Calculated properties

Calculations on Cl on N's site beside Cl on N's site in free-standing monolayer h-BN with DFT-HSE06 (remark: the same atoms are lower as another defect; the conduction band edge is a weakly bound state; such values missed their lab check) yield a (0/1-) thermodynamic transition level below the conduction band edge of 0.99 eV.
With transition-state theory on r2SCAN+rVV10, we obtain for the reaction Bi (second layer) + Si (top layer) → Bi (top layer) + Si (second layer) (direct exchange between the top two layers; the two bonded atoms swap places directly, with no adatom or vacancy to help) on clean Si(001)-2x1 with its in-plane lattice constant changed by +1.5% (2.44 nm² supercell) (remark: not checked against measurements; a bare dimer is flat rather than buckled in some state; on this stretched face a flat dimer may be lower) a log10 of the rate constant in s⁻¹ from an intermediate at 400 °C of 6.7, a log10 of the rate constant in s⁻¹ from an intermediate at 600 °C of 8.1, a log10 of the rate constant in s⁻¹ from an intermediate at 800 °C of 9.0 and a log10 of the rate constant in s⁻¹ from an intermediate at 1000 °C of 9.6.
With DFT-r2SCAN, we obtain for an O atom (bonded to 1 In and 2 Ga; 2.96 Å from the defect) at an O vacancy with two H 3.9 and 4.1 Å away (charge 0; as two H on metals; the missing O was bonded to 3 Ga; the metals nearest to the vacant site are Ga at 2.1 Å, Ga at 2.1 Å, Ga at 2.8 Å, Ga at 2.9 Å and Ga at 2.9 Å) in amorphous In-Ga-O with In:Ga = 1:5 (remark: not checked against measurements; a learned potential made the glass; includes a lasting rearrangement of the glass; with the core hole its sign may differ) an initial-state O 1s core-level shift (CLS) from the mean O binding energy in the defect-free film of -0.48 eV and a defect-induced initial-state shift in the O 1s binding energy of the same atom of 0.05 eV.
Calculations on aqueous [Hg(C2O4)2(H2O)2]²⁻ (distorted square pyramidal, singlet, ligand bound by 3 carboxyl O; ligand, in any protonation state: oxalate) with B3LYP-D4/C-PCM with no outer waters yield a shortest Hg–O(carboxyl) bond length of 2.149 Å, a max r(Hg–O) for bound carboxyl O of 2.394 Å, a min. Hg–water bond length of 2.591 Å and a longest Hg–OH2 bond length of 2.688 Å.